Simulation summary

When lithium tetrafluoroaurate in P-42c is calculated with DFT-r2SCAN, the mass density is 4.13 g cm⁻³, the energy relative to competing phases is 108 meV/atom and the cohesive energy (E_coh) is 3.23 eV atom⁻¹.
When Cs2AgBiI6 in P-3m1 is calculated with r2SCAN+rVV10, the mass density is 5.25 g cm⁻³ and the cohesive energy (E_coh) is 2.60 eV atom⁻¹.
We ran r2SCAN+rVV10 on lithium nickel oxide in C2/m and found that its mass density is 4.94 g cm⁻³, its energy relative to competing phases is 19 meV/atom, its cohesive energy (E_coh) is 4.64 eV atom⁻¹ and its density of states at the Fermi level is 0.14 per eV per atom. Measurements on LiNiO2 (R-3m) find a density of 4.78 g/cm³.
We ran r2SCAN+U+rVV10 on K3Na2Mn5O10 in C2/m and found that its mass density is 4.18 g cm⁻³ and its energy relative to competing phases is 11 meV/atom.
We ran DFT-r2SCAN on NpFeSi2 in P21/m and found that its mass density is 8.78 g cm⁻³, its cohesive energy (E_coh) is 5.11 eV atom⁻¹ and its density of states at the Fermi level is 0.536 per eV per atom.
When TlVMoCl6 in P3m1 is calculated with r2SCAN+U, the mass density is 3.55 g cm⁻³ and the energy relative to competing phases is 21 meV/atom.
When YRhPtSi2 in P4/nmm is calculated with DFT-r2SCAN, the mass density is 8.77 g cm⁻³, the cohesive energy (E_coh) is 6.02 eV atom⁻¹ and the density of states at the Fermi level is 0.522 per eV per atom.
When PbCl2-type barium iodide is calculated with DFT-PBE, the mass density is 4.92 g cm⁻³, the energy relative to competing phases is 9 meV/atom and the cohesive energy (E_coh) is 3.32 eV atom⁻¹. In experiments on it, the density is 5.15 g/cm³ (printed as specific gravity) and the cohesive energy is 244.8 kcal/mol (298 K).
We ran DFT-r2SCAN on P2SeS2 in Cm and found that its mass density is 2.35 g cm⁻³, its energy relative to competing phases is 61 meV/atom and its cohesive energy (E_coh) is 3.16 eV atom⁻¹.
When BaSr2Br6 in P-31m is calculated with r2SCAN+rVV10, the mass density is 3.72 g cm⁻³, the energy relative to competing phases is 84 meV/atom and the cohesive energy (E_coh) is 4.05 eV atom⁻¹.
When Li6Rh2ZnGe in Amm2 is calculated with DFT-PBE, the mass density is 4.23 g cm⁻³, the energy relative to competing phases is -11 meV/atom, the cohesive energy (E_coh) is 2.92 eV atom⁻¹ and the density of states at the Fermi level is 0.28 per eV per atom.
When AlGe2O5(OH) in Pmn21 is calculated with DFT-r2SCAN, the mass density is 5.23 g cm⁻³, the energy relative to competing phases is 1 meV/atom and the cohesive energy (E_coh) is 5.16 eV atom⁻¹.
We ran DFT-PBE on Zr3Si2B4 in Immm and found that its mass density is 5.56 g cm⁻³, its cohesive energy (E_coh) is 6.58 eV atom⁻¹ and its density of states at the Fermi level is 0.30 per eV per atom.
When TlAgF6 in P-1 is calculated with DFT-r2SCAN, the mass density is 5.84 g cm⁻³, the energy relative to competing phases is 39 meV/atom and the cohesive energy (E_coh) is 2.82 eV atom⁻¹.
We ran r2SCAN+U on AgCuMnO4 in P2/m and found that its mass density is 5.31 g cm⁻³, its energy relative to competing phases is 25 meV/atom and its density of states at the Fermi level is 0.15 per eV per atom.
When NaLuCl4 in P2/c is calculated with r2SCAN+rVV10, the mass density is 3.65 g cm⁻³, the energy relative to competing phases is 0 meV/atom and the cohesive energy (E_coh) is 4.30 eV atom⁻¹.
When RaSrTh2O6 in Pmn21 is calculated with DFT-r2SCAN, the mass density is 8.08 g cm⁻³, the energy relative to competing phases is 52 meV/atom and the cohesive energy (E_coh) is 6.80 eV atom⁻¹.
We ran optB86b-vdW on tin monoxide in R-3 and found that its mass density is 5.15 g cm⁻³ and its energy relative to competing phases is 77 meV/atom. In experiments on SnO (tP4, P4/nmm), the density is 6.45 g/cm³.
We ran DFT-r2SCAN on Fe8NiRh in P1 and found that its mass density is 8.40 g cm⁻³, its energy relative to competing phases is 27 meV/atom, its cohesive energy (E_coh) is 4.81 eV atom⁻¹ and its density of states at the Fermi level is 0.48 per eV per atom.
When manganese tetraboride in P21/c (spin polarization neglected) is calculated with DFT-r2SCAN, the mass density is 4.56 g cm⁻³, the cohesive energy (E_coh) is 5.82 eV atom⁻¹ and the density of states at the Fermi level is 0.02 per eV per atom. In experiments on MnB4 (C2/m), the density is 4.45 g/cm³ (X-ray density).
We ran r2SCAN+rVV10 on V8O7Cl2 in P-3m1 and found that its mass density is 5.11 g cm⁻³ and its cohesive energy (E_coh) is 5.78 eV atom⁻¹.
When LuTiO3 in Pnma is calculated with r2SCAN+U+rVV10, the mass density is 8.05 g cm⁻³ and the energy relative to competing phases is -27 meV/atom.
We ran DFT-r2SCAN on MgCoSb in F-43m and found that its mass density is 6.21 g cm⁻³, its energy relative to competing phases is 199 meV/atom, its cohesive energy (E_coh) is 3.10 eV atom⁻¹ and its density of states at the Fermi level is 0.90 per eV per atom.
When Cs6TlTe2 in Immm is calculated with DFT-PBE, the mass density is 3.60 g cm⁻³, the energy relative to competing phases is 67 meV/atom and the cohesive energy (E_coh) is 1.89 eV atom⁻¹.